- bare, unpassivated (110) RuAl, surface Al atom (bonded to 6 Ru and 4 Al, and to Cl of the adsorbate; level with the adsorbate-free surface's top heavy atom) beside reacted AlMe2Cl (split into C2H6Al (on Ru) and Cl (on Al and Ru)), coverage 1.00 per nm²: r²SCAN+rVV10 (remark: other products may be lower) minimum Al–Ru bond length 2.53 Å, distance from Al to its farthest bonded Ru neighbor 2.68 Å, smallest bonded Al–Al distance 2.85 Å, max. Al-Al bond distance 3.01 Å, r(Al_surf–Cl_ads) 2.46 Å